First-principles data

CaBi2O6 (space group P-31m), (11-20) face, 8.3 Å film by SCAN+rVV10 (remark: doubtful: it includes the strain energy of another functional's geometry) => specific surface energy 1.24 J m⁻²
RbHS (space group R3m), (11-20) surface, 15.5 Å film by HSE12s (remark: doubtful: it includes the strain energy of another functional's geometry) => specific surface energy 0.19 J m⁻²
Ta2TiSiC4 (space group P3m1), (11-20) surface, 8.2 Å film by HISS (remark: doubtful: it includes the strain energy of another functional's geometry) => specific surface energy 2.14 J m⁻²
TaPt (space group Cmcm), (1 1 0) face, 5.4 Å film by N12 (remark: doubtful: it includes the strain energy of another functional's geometry) => specific surface energy 2.30 J m⁻²
SrRh2Zn2 (space group I4/mmm), (1 0 0) face, 8.5 Å film by r²SCAN+D3(BJ)-ATM => specific surface energy 1.37 J m⁻²
Nb8Ni (space group I4/mmm), (1 1 0) face, 20.3 Å film by r²SCAN+rVV10 => specific surface energy 2.75 J m⁻²
Sc2N (space group I4_1/amd), (0 0 1) face, 4.7 Å film by SCAN+rVV10 (remark: doubtful: it includes the strain energy of another functional's geometry) => specific surface energy 1.41 J m⁻²
Cu2Zn3 (space group Fdd2), (100) surface, 8.7 Å film by BEEF-vdW (remark: doubtful: it includes the strain energy of another functional's geometry) => specific surface energy 0.77 J m⁻²